{"formula": "RuAu₅", "sg": "C2/m, monoclinic", "xc": "PET-OMat-S (machine-learned potential)", "shear modulus (Hill average) [GPa]": 27.76, "Young's modulus (Hill average) [GPa]": 78.25, "Poisson's ratio (Hill average)": 0.409, "longitudinal speed of sound in a polycrystal [km/s]": 3.226, "transverse speed of sound in a polycrystal [km/s]": 1.263, "elastic Debye temperature [K]": 164.9}